Computed values

| compound | space group | case | method | remark | result |
|---|---|---|---|---|---|
| vacuum-separated Hf₀.₅Zr₀.₅O₂ (001) slab containing 8 cation planes and constructed from the non-centrosymmetric orthorhombic structure (space group Pca2_1) | - | P ∥ c, alternating Hf/Zr planes, 1 × (OH⁻ on the P+ face, H⁺ on the P− face) adsorbed per 26 Å² | LDA on r²SCAN+rVV10 geometries | not checked against measurements; rough, as the bare film leaves this phase | energy change from the bare film (per pair of charges put on the faces, taking up H2O, negative if favorable) -1.386 eV |
| vacant Si site near the interface between a SiO₂ overlayer and Si₀.₇₅Ge₀.₂₅(001) constrained to the in-plane lattice of Si | - | Si₀.₇₅Ge₀.₂₅ side of interface 1, d = 0.9 Å, NN = 2 O + 2 Si | HSE06 hybrid DFT | one site in one model; the defect moves or rebonds away from this site | net spin moment (charge state -1) 1 μB; shortest distance across the vacancy, O-Si (charge state -1) 1.64 Å; largest Hirshfeld spin of one atom, on Si (charge state -1) 0.29 μB |
| added oxygen atom in amorphous Ru₈₀P₂₀ | - | averaged over structural models | r2SCAN meta-GGA | not checked against measurements; a learned potential made the glass | zero-point correction to the activation energy of permeation (from triplet O2 gas) 0.02 eV |
| amorphous indium gallium zinc oxide with an atomic ratio of In:Ga:Zn = 1:2:1 | - | Zn atom (bonded to 4 O; 3.28 Å from the defect) at interstitial H (charge -1; as H on metal; nearest metals Ga at 1.6 Å, Ga at 2.7 Å, Zn at 2.7 Å, Zn at 3.0 Å and Zn at 3.3 Å) | HSE06 on r²SCAN geometries | such values missed their lab check; a learned potential made the glass; usually not the lowest form at this charge | quadrupole coupling C_Q of ⁶⁷Zn 41.3 MHz |
| α-cristobalite SiO₂(101) with a single-silanol density of 4.9 nm⁻² | - | band of the skeletal bend at C bonded to three C and O (mixed with the skeletal bend at Hf bonded to two Cl and three O; rock of CH3 bonded to C; one mode per cell) at the reacting site after the step O-HfCl3* + tBuOH → O-HfCl2(OtBu)* + HCl (earlier: HfCl4 binds at O-H and loses Cl as HCl), cell covering 1.6 square nanometres | rev-vdW-DF2 | not checked against measurements; the product may have lower forms | infrared intensity (per cell, field normal to the surface) 0.9 km/mol |
| gallium(III) nitride | - | pair made of a beryllium dopant on a gallium site and an aluminum dopant on a gallium site, overall spin moment 1 μB when the defect charge is 0, 0 μB when it is -1 | r2SCAN meta-GGA | one charge would lose its carrier to a band; from an extrapolated curve; such values missed their lab check | relaxation energy (charge 0, from the geometry of charge -1) 0.54 eV; Huang Rhys factor (charge 0, from the geometry of charge -1) 16 |
| RuCp2 adsorbed on hydroxylated α-Al2O3(0001), with 5.1 terminal OH and 5.1 bridging OH per nm² | - | coverage 0.73 per nm², intact | RPBE-D3//r²SCAN+rVV10 | not checked against measurements; a bond of the surface opens | adsorption energy (negative if bound) -0.94 eV |
| cassiterite (stannic oxide) | - | mercury dopant on a tin site, charge +1, spin 1/2, about C2h symmetry, nucleus: Sn with 6 O at 2.04 to 2.13 Å, 3.88 Å from the atom with the most spin, mean of 2 alike | PBEsol on HSE06 geometries | the isotropic part lacks core polarization | isotropic ¹¹⁹Sn hyperfine coupling a 15.3 MHz; axial ¹¹⁹Sn hyperfine coupling b (A∥ = a + 2b) -0.81 MHz |
| zinc-blende aluminium phosphide | F4̄3m, No. 216 | calcium dopant on an aluminum site, under the most favourable growth conditions for the dopant, Δμ_Ca = -2.4 eV and Δμ_Al = -1.25 eV relative to the elemental phases | r²SCAN with HSE06 band edges + a polaron self-interaction correction | not checked against measurements | formation energy with Fermi level at valence band top (charge 0) 2.72 eV |
| amorphous indium gallium zinc oxide with an atomic ratio of In:Ga:Zn = 3:2:1 | - | In atom (bonded to 5 O at 2.06 to 2.32 Å) (the higher in coupling of 2 such), sample 7, generated by quenching, no defect introduced | HSE06 on r²SCAN geometries | such values missed their lab check, which had only other elements; a learned potential made the glass | quadrupole coupling C_Q of ¹¹⁵In 475 MHz |
| monoclinic hafnium dioxide | - | pair made of a nitrogen dopant on an oxygen site and a barium dopant on a hafnium site, charge +2, spin 1/2, on the O site with 3 Hf at a mean 2.08 Å, about C1 symmetry, nucleus: O with 3 Hf at 2.10 to 2.16 Å, 2.65 Å from the atom with the most spin | DD-PBE0 on HSE06 geometries | - | isotropic ¹⁷O hyperfine coupling a -3.00 MHz; axial ¹⁷O hyperfine coupling b (A∥ = a + 2b) -2.84 MHz; quadrupole coupling eQVzz/h of ¹⁷O 1.16 MHz; net spin on the atom (in its Voronoi cell) 0.016 electrons |
| otherwise hydrogen-saturated 2×1 silicon (001) surface | - | band of the Si-H stretch of SiH bonded to three Si (one mode per cell) beside the reacting site before the step H2O(g) → OH* + H* (at the two atoms of one dimer (bare Si and bare Ge)), cell covering 2.4 square nanometres | r²SCAN+rVV10 | - | harmonic wavenumber 2156 cm-1; anharmonic wavenumber (Morse estimate) 2075 cm-1; harmonic wavenumber with D in place of H 1551 cm-1 |
| amorphous In-Zn mixed oxide with a molar In-to-Zn ratio of 5:1 | - | O atom (neighbours In at 2.09 Å (which has 5 O), In at 2.09 Å (6 O), In at 2.11 Å (6 O)), pristine, quenched model 6, 1 eV broadening, energies calibrated against the measured ZnO peak | r²SCAN with half a core hole | not checked against measurements; a learned potential made the glass | peak cross-section of the O K-edge absorption (1st of 3 peaks) 0.93 Mb; peak cross-section of the O K-edge absorption (2nd of 3 peaks) 1.05 Mb; peak cross-section of the O K-edge absorption (3rd of 3 peaks) 0.80 Mb |
| elementary step Ir(CH₂CHCH₂)₂* + * → Ir(CH₂CHCH₂)(CH₂CHCH)* + H* on Ir(100) | - | - | harmonic transition-state theory on r²SCAN+rVV10//rev-vdW-DF2 | the same calculation in rev-vdW-DF2 missed its lab check on barriers | log10 of the forward rate constant in s⁻¹ (200 °C) 10.5; log10 of the forward rate constant in s⁻¹ (300 °C) 10.9; log10 of the forward rate constant in s⁻¹ (400 °C) 11.2; log10 of the backward rate constant in s⁻¹ (300 °C, per site at unit coverages) 5.8 |
| amorphous indium gallium zinc oxide with an atomic ratio of In:Ga:Zn = 3:1:1 | - | O atom (bonded to 2 In and 2 Ga; 3.80 Å from the defect) at interstitial H (charge -1; as H on metal; nearest metals Zn at 1.7 Å, In at 1.8 Å, Zn at 2.8 Å, Ga at 3.1 Å and In at 3.2 Å) | r2SCAN meta-GGA | not checked against measurements; a learned potential made the glass; usually not the lowest form at this charge; without the cell's charged background, about 0.2 eV higher per unit of positive charge; with the core hole its sign may differ | initial-state O 1s binding-energy shift (relative to its element's mean in the defect-free film) 0.57 eV; initial-state O 1s binding-energy shift (relative to the same atom without the defect) 0.01 eV |
| amorphous In-Ga mixed oxide with a molar In-to-Ga ratio of 1:2 | - | O atom (bonded to 2 In and 2 Ga; 2.64 Å from the defect) at an O vacancy holding one H (charge +1; as H on metal; the missing O was bonded to 3 Ga; nearest metals Ga at 1.9 Å, Ga at 2.3 Å, Ga at 2.7 Å, Ga at 2.9 Å and Ga at 2.9 Å) | r2SCAN meta-GGA | such values missed their lab check; a learned potential made the glass | quadrupole coupling C_Q of ¹⁷O -1.54 MHz; field-gradient asymmetry η 0.53 |
| rock salt Al0.75Sc0.25N with P on 4.17% of the anion sites | - | stress-free, Al₃₆Sc₁₂P₂N₄₆ SQS supercell, one configuration | r²SCAN+rVV10 | - | effective coordination number of P 5.9; mean bond length of P 2.314 Å |
| perovskite BaTiO3 with 4 La for Ba and 4 Al for Ti in 8 formula units | - | one quasi-random cell, stress-free, space group Cc, pseudocubic axes a ≤ b ≤ c, single domain at 0 K and fixed strain | r²SCAN+rVV10 with PBEsol's Born charges and ε∞ | this method missed its lab check | lowest principal static permittivity 52.0; middle principal static permittivity 54.7; highest principal static permittivity 81.4 |
| reaction Al(N(CH3)2)(Cp)* → Al(N(CH3)2)* + (Cp)* on Al-terminated D023-ZrAl3(110) | - | - | harmonic transition-state theory on RPBE//rev-vdW-DF2 | - | log10 of the forward rate constant in s⁻¹ (200 °C) 7.8; log10 of the forward rate constant in s⁻¹ (300 °C) 8.7; log10 of the forward rate constant in s⁻¹ (400 °C) 9.4; log10 of the backward rate constant in s⁻¹ (300 °C, per site at unit coverages) 10.9 |
| Ru(0001), with a quarter layer of O in hcp hollows (2×2) | - | band of the C-H stretch of CH2 bonded to C and Ru (the higher in wavenumber of 2 such; one mode per cell) at the reacting site after the step Pt(MeCp)Me3 → C9H15Pt* + H* (Pt(MeCp)Me3 dissociates at a C-H bond of the ring's methyl), 1.0 nm² cell | r²SCAN+rVV10 | the product may have lower forms | mean length of the stretching bonds 1.093 Å; Cartesian force constant between the bond's two atoms (along the bond) 30.1 eV/Å² |
| amorphous In-Zn oxide (In:Zn = 1:3) | - | In atom (neighbours O at 2.08, 2.15, 2.24 and 2.31 Å; H at 1.76 Å; nearest metal Zn at 2.95 Å; 1.76 Å from the defect) at interstitial H (charge -1; as H on metal; nearest metals In at 1.8 Å, Zn at 2.5 Å, Zn at 2.6 Å, Zn at 2.7 Å and Zn at 3.2 Å) | LAK on r²SCAN geometries | such values missed their lab check, which had only other elements; a learned potential made the glass; usually not the lowest form at this charge | quadrupole coupling C_Q of ¹¹⁵In -302 MHz; field-gradient asymmetry η 0.53 |
| Si-Cl hydrolysis of Si(SiH₃)₃-Cl by H2O (halogen-etched Si cluster model, aqueous) | - | neat H₂O, associative path, 4 added explicit H₂O | LC-ωPBE-D3(BJ)/SMD//B3LYP-D4 | this method missed its lab check; the change with temperature is unreliable | log10 of the Eyring rate per bond in s⁻¹ (80 °C, in pure water) 6.8; log10 of the Eyring rate per bond in s⁻¹ (160 °C, in pure water) 6.3 |
| amorphous In-Ga-Zn oxide (In:Ga:Zn = 1:4:1) | - | 14 non-hydroxyl O atoms (those within 4 Å of the defect) at interstitial H (charge +1; as a hydroxyl; nearest metals Ga at 2.4 Å, Ga at 2.4 Å, Zn at 2.4 Å, Ga at 2.8 Å and Zn at 3.1 Å) | r2SCAN meta-GGA | not checked against measurements; a learned potential made the glass; without the cell's charged background, about 0.2 eV higher per unit of positive charge | mean initial-state O 1s binding-energy shift (relative to the same atoms without the defect) 0.18 eV |
| a-InGaZnO₄ obtained at a quenching rate of 3 K ps⁻¹ | - | O atom (bonded to 1 In, 1 Ga and 1 Zn; 3.37 Å from the defect) at an O vacancy (charge +2; the missing O was bonded to 2 In and 1 Ga; nearest metals In at 2.0 Å, Ga at 2.1 Å, Ga at 2.5 Å, In at 2.7 Å and Ga at 3.3 Å) | r2SCAN meta-GGA | such values missed their lab check; a learned potential made the glass | quadrupole coupling C_Q of ¹⁷O 4.32 MHz; field-gradient asymmetry η 0.59 |
| polar orthorhombic ZrO₂ (Pca2₁) with N on 3.12% of anion sites, charge-compensated by vacancies on 1.56% of O sites | - | (111) orientation, -2% equibiaxial strain, Zr₃₂O₆₁N₂ simulation cell, homogeneous switching through the tetragonal (T) phase | GGA-PBEsol | the same calculation in r2SCAN+rVV10 missed its lab check; real films switch at far lower fields | intrinsic coercive field from the path's steepest slope (forward) 7.9 MV/cm; intrinsic coercive field from the path's steepest slope (backward) 6.2 MV/cm |
| OH⁻-mediated Si–Si scission of SiH₃-SiH₃ (a cluster representing silicon) in aqueous medium | - | extra explicit waters: 4, etchant: 1 M, mechanism: associative | PBE0-D3(BJ)/SMD//B3LYP-D4 | this method missed its lab check | Gibbs energy of the product complex relative to the separated reactants (25 °C) -61.8 kJ/mol |
| tantalum trialuminide | I4/mmm, No. 139 | D022 lattice held at a constant hydrostatic tension of 2 GPa and sheared along [010] on (001), other stresses relaxed, stress and strain counted from the hydrostatically loaded state | r2SCAN meta-GGA | - | true shear stress (at 1.4% shear strain) 1.57 GPa; true shear stress (at 3.5% shear strain) 3.88 GPa; true shear stress (at 7% shear strain) 7.55 GPa; true shear stress (at 10.5% shear strain) 10.8 GPa; true shear stress (at 14% shear strain) 13.6 GPa; true shear stress (at 17.5% shear strain) 15.7 GPa |
| wurtzite GaN co-doped with Li (16.7% of cation sites) and Nb (16.7% of cation sites) | - | zero pressure, single Ga₃₂Li₈Nb₈N₄₈ SQS realization, uniform (no nucleation or domain walls) switching through the layered hexagonal structure | r2SCAN meta-GGA | not checked against measurements; a structure has almost no gap, so the k-mesh may be too coarse | switching barrier 183.3 meV per formula unit; energy of the reversed state relative to the start, with the dopants left in place -7.8 meV per formula unit |
| α-PbO2-type TiO2 with 1 Sc for Ti and 1 Cl for O in 16 formula units | - | lowest arrangement found, stress-free, space group P1 | HSE06 on r²SCAN+rVV10 geometries | not checked against measurements; the α-PbO2-type cell's phonons weren't tested | calculated band gap 4.1 eV |
| YAG (Y3Al5O12) | Ia-3d | Gd on Y's site | HSE06 hybrid DFT | this charge state isn't settled | distance from the Gd atom to its nearest neighbour, O (charge +2) 2.30 Å; displacement of the Gd atom from the lattice site (charge +2) 0.24 Å; distance from the Gd atom to its nearest neighbour, O (charge 0) 2.34 Å; displacement of the Gd atom from the lattice site (charge 0) 0.00 Å; distance from the Gd atom to its nearest neighbour, O (charge -1) 2.37 Å; displacement of the Gd atom from the lattice site (charge -1) 0.01 Å |
| amorphous indium gallium zinc oxide with an atomic ratio of In:Ga:Zn = 4:1:1 | - | In atom (bonded to 5 O at 2.09 to 2.32 Å), sample 5, generated by quenching, no defect introduced | r2SCAN meta-GGA | such values missed their lab check, which had only other elements; a learned potential made the glass | quadrupole coupling C_Q of ¹¹⁵In -216 MHz; field-gradient asymmetry η 0.73 |
| I-loss step SiI₂OCH(CH₂N(CH₃)₂)(CH₃)* → SiIOCH(CH₂N(CH₃)₂)(CH₃)* + I* on the mixed Ni/Si-terminated NiSi(010) slab (axes b < a < c) | - | - | rev-vdW-DF2 | the surface itself rearranges | Si-I distance in the transition state (breaking bond) 2.81 Å; magnitude of the transition state's imaginary frequency (rigid slab) 114 cm-1; net Bader charge on the adsorbate in the transition state -0.38 e; zero-point correction to the forward barrier -0.01 eV |